First-principles data

r2SCAN predicts that Y2PdCu3 in Pmm2 has a width of the photon-energy range with hyperbolic dispersion of 0.00 eV and an absorptive part ε_2 of the interband dielectric function averaged from 800 to 2500 nm of 40. r2SCAN gives Y2ScGa2 in P4/mbm, #127 a width of the photon-energy range with hyperbolic dispersion of 0.00 eV and an absorptive part ε_2 of the interband dielectric function averaged from 800 to 2500 nm of 38. r2SCAN predicts that Pt8Ga2Sn in C2/m, #12 has a width of the photon-energy range with hyperbolic dispersion of 0.00 eV and an absorptive part ε_2 of the interband dielectric function averaged from 800 to 2500 nm of 43. r2SCAN predicts that BaAu2Ga in Pmmn, #59 has a width of the photon-energy range with hyperbolic dispersion of 0.00 eV and an absorptive part ε_2 of the interband dielectric function averaged from 800 to 2500 nm of 31. r2SCAN gives Pd8Pt2Ge in C2/m, #12 a width of the photon-energy range with hyperbolic dispersion of 0.00 eV and an absorptive part ε_2 of the interband dielectric function averaged from 800 to 2500 nm of 69. r2SCAN predicts that VMoFe2 in P4/mmm has a width of the photon-energy range with hyperbolic dispersion of 0.00 eV and an absorptive part ε_2 of the interband dielectric function averaged from 800 to 2500 nm of 43. r2SCAN gives Ba2AgIn2 in C2/m, #12 a width of the photon-energy range with hyperbolic dispersion of 0.00 eV and an absorptive part ε_2 of the interband dielectric function averaged from 800 to 2500 nm of 30. r2SCAN predicts that MnFePd4Ga2 in P4/mmm, #123 has a width of the photon-energy range with hyperbolic dispersion of 0.00 eV and an absorptive part ε_2 of the interband dielectric function averaged from 800 to 2500 nm of 21. r2SCAN gives PtSn4 in Ccce, #68 a width of the photon-energy range with hyperbolic dispersion of 0.00 eV and an absorptive part ε_2 of the interband dielectric function averaged from 800 to 2500 nm of 62. r2SCAN gives AuZn6Ga12 in R-3, #148 a width of the photon-energy range with hyperbolic dispersion of 0.00 eV and an absorptive part ε_2 of the interband dielectric function averaged from 800 to 2500 nm of 101. r2SCAN gives ScGaAl in P63/mmc, #194 a width of the photon-energy range with hyperbolic dispersion of 0.00 eV and an absorptive part ε_2 of the interband dielectric function averaged from 800 to 2500 nm of 27. r2SCAN predicts that BaMg2Au3 in Cmcm, #63 has a width of the photon-energy range with hyperbolic dispersion of 0.00 eV and an absorptive part ε_2 of the interband dielectric function averaged from 800 to 2500 nm of 42.